Simulation summary

At the PET-OMat-S (machine-learned potential) level, HgZn3Se4 [Pmn21] shows a K0 of 51 GPa.
According to PBEsol, Hf3Sb [I-4, #82] has a N(E) within ~0.4 eV of EF of 0.706 states/eV per atom.
According to r2SCAN, the SrLa4Te5(100) surface [I4/mmm, #139] (4.5 Å film) has an electron work function of 2.63 eV.
According to r2SCAN, Na4Al2Sc2Te5Se3 [Cm, #8] has an average volume per atom of 26.0 Å³/atom.
At the r2SCAN level, Cl_S (next to 1 Cu, 1 Hf and 2 Sc) in ScCuHfS4 [Imma, #74] (1 in 16) shows a substitution energy of -0.08 eV.
According to PBEsol, neutral H_i in FePd9Ag2 [P4/mmm, #123] (24-atom cell) has a N(E) within ~0.4 eV of EF of 0.903 states/eV per atom, a spin polarisation near the Fermi level of -18.86 %, a net spin magnetisation per cell of 9.465 μ_B and a highest spin moment of any atom of 3.305 μ_B.
At the SevenNet-l3i5 (machine-learned potential) level, Au_Pb in CsPbInCl6 [P312, #149] (1 in 6) shows a substitution energy of 3.16 eV.
According to HSE06, the Zn3S2Te(100) surface [Imm2, #44] (9.9 Å film) has an electron affinity of 3.20 eV.
At the r2SCAN level, neutral v_Al in MgGa6Al [P4/mmm, #123] (32-atom cell) shows a N(E) within ~0.4 eV of EF of 0.350 states/eV per atom.
At the r2SCAN level, Co_Rh (site 1 of 3) in La2Rh5B4 [Fmmm, #69] (1 in 15) shows a cell length a of 5.518 Å, a length of lattice vector b of 9.944 Å, a c of 11.30 Å, a ⟨d⟩ from the doped site to its 4 NNs of 2.101 Å and a volume change per atom of -1.149 %.
At the r²SCAN+rVV10 level, MgSc2Fe [P4/mmm, #123] (remark: doubtful) shows a mean Fermi velocity ⟨vF⟩ of 3.481 10⁵ m/s.
According to rMS-RPBEl, the CoSb2-type iridium pernitride(010) surface (4.9 Å film) (remark: doubtful: it includes the strain energy of another functional's geometry) has a surface energy σ of 0.75 J m-2.
According to SevenNet-l3i5 (machine-learned potential), Nb4Ga2BC [P-31m, #162] has a K0 of 170 GPa.
At the BLYP level, Hg_Ga in Y2Zn4GaAl3 [P-4m2, #115] (1 in 4) shows a N(E) within ~0.4 eV of EF of 0.279 states/eV per atom.
According to PBEsol, La3Pt2NiSn3 [P-62m, #189] has an average volume per atom of 22.6 Å³/atom.
At the HSE06 level, the Pb8Te(001) surface [I4/mmm, #139] (10.0 Å film) shows a theoretical bandgap energy of 0.00 eV.